Calculated properties

formula  space group  method  remark  enthalpy of mixing ΔH_mix from the Pm-3m end members AuCu3 and AuAg3 [meV atom⁻¹]
tetragonal Au2CuAg5  I4/mmm  AM05  doubtful: it includes the strain energy of another functional's geometry  36.03
tetragonal AuCuAg2  P4/mmm  OFR2  doubtful: it includes the strain energy of another functional's geometry  59.27
tetragonal AuCu2Ag  P4/mmm  r2SCAN  doubtful: the cell and its end members may not have kept one structure  59.48